{"compound": "Pca2_1-phase ZrO2(001)", "system": "polar axis c, bare, lowest termination found, mean of both sides, with O²⁻ added on the polarization's positive face and O²⁻ taken off on its negative one", "method": "r2SCAN+rVV10", "remark": "not checked against measurements", "surface energy [J/m²]": 2.13}
{"compound": "(001) surface of m-phase (P21/c) HfO2", "system": "with water at a chemical potential of -1.5 eV from a free molecule's energy at 0 K, lowest termination found", "method": "r2SCAN+rVV10", "remark": "this method missed its lab check", "surface energy [J/m²]": 1.54}